Computed values

We ran r2SCAN on ZnTe (F-43m) (in shear on (111) along [-1-12], other stresses relaxed) and found that its d(Zn–Te) of the most stretched bond at shear strain γ = 0% is 2.648 Å, its d(Zn–Te) of the most stretched bond at shear strain γ = 1.4% is 2.648 Å, its d(Zn–Te) of the most stretched bond at shear strain γ = 3.5% is 2.650 Å, its d(Zn–Te) of the most stretched bond at shear strain γ = 7% is 2.654 Å, its d(Zn–Te) of the most stretched bond at shear strain γ = 10.5% is 2.663 Å and its d(Zn–Te) of the most stretched bond at shear strain γ = 14% is 2.676 Å.